[optB86b-vdW] WOs2Al (Fm-3m), Ge_Al, 1 in 8 (remark: doubtful: it includes the strain energy of another functional's geometry): substitution energy = 1.74 eV
[GGA-PBE] ordered Cd0.5Hg0.5S (P3m1), Se_S (next to 1 Cd and 3 Hg), 1 in 18: substitution energy = -0.06 eV
[LDA] ordered GeS1.4Se0.6 (P3m1), Te_Se (site 2 of 3), 1 in 12 (remark: doubtful: it includes the strain energy of another functional's geometry): substitution energy = 0.40 eV
[GGA-PBEsol] ordered Sc0.75In0.25N (Cmmm), Mg_In, 1 in 4: substitution energy = -1.23 eV
[PET-OMAD-S (machine-learned potential)] PdSeS (P2_1/c), Br_S, 1 in 8 (remark: doubtful: it includes the strain energy of another functional's geometry): substitution energy = 0.94 eV
[SevenNet-0 (machine-learned potential)] ordered Ta1.5Nb0.5O5 (Amm2), As_O (site 3 of 6), 1 in 20: substitution energy = 5.04 eV
[r²SCAN] 6R-CaSi2 (R-3m), In substituting for Si (site 1 of 2), 1 in 16: substitution energy = 0.52 eV
[MACE-MPA-0 (machine-learned potential)] tetragonal perovskite KNbO3, rubidium replacing potassium, 1 out of 8: substitution energy = 0.41 eV
[rVV10] ordered WSe1.5Te0.5 (Cm), Cr_W (site 1 of 3), 1 in 8 (remark: doubtful): substitution energy = 0.39 eV
[LDA] NaCrSe2 (R-3m), Cd_Na, 1 in 7: substitution energy = 1.88 eV
[GGA-PBE] RuAl2 (P4/mmm), Sn_Al, 1 in 16 (remark: doubtful: it includes the strain energy of another functional's geometry): substitution energy = 1.00 eV
[r²SCAN+D3(BJ)] BiSbSTe2 (R3m), Se_S, 1 in 7 (remark: doubtful: it includes the strain energy of another functional's geometry): substitution energy = 0.10 eV